DFT results

r2SCAN+U+rVV10 run on V(C₄O₄)F·2H₂O (P2₁/c) finished: electron effective mass parallel to the layers = 27 mₑ, electron effective mass for density of states calculations = 14 mₑ, effective density of states at the conduction band edge at 300 K = 1.3e+21 cm⁻³, E(next same-spin CB) − E(lowest CB) = 0.00 eV, hole effective mass = 3.7 mₑ, in-plane hole effective mass = 2.4 mₑ
r2SCAN+rVV10 run on HfZrSe6 (Pm) finished: electron effective mass parallel to the layers = 0.27 mₑ, electron effective mass for density of states calculations = 1.7 mₑ, effective density of states at the conduction band edge at 300 K = 5.7e+19 cm⁻³, energy separation to the next conduction band = 0.18 eV, hole effective mass = 0.66 mₑ, in-plane hole effective mass = 0.48 mₑ
r2SCAN+rVV10 run on SnTe (Pnma) finished: electron effective mass parallel to the layers = 1.2 mₑ, electron effective mass for density of states calculations = 0.68 mₑ, effective density of states at the conduction band edge at 300 K = 1.4e+19 cm⁻³, energy separation to the next conduction band = 1.36 eV, hole effective mass = 0.25 mₑ, in-plane hole effective mass = 0.18 mₑ [observed: SnTe (Fm-3m): hole mass = 0.07 m_e]
r2SCAN+rVV10 run on NaYBr₄ (P2/m) finished: electron effective mass parallel to the layers = 0.85 mₑ, electron effective mass for density of states calculations = 3.4 mₑ, effective density of states at the conduction band edge at 300 K = 1.6e+20 cm⁻³, energy separation to the next conduction band = 1.20 eV, hole effective mass = 1.6 mₑ, in-plane hole effective mass = 3.1 mₑ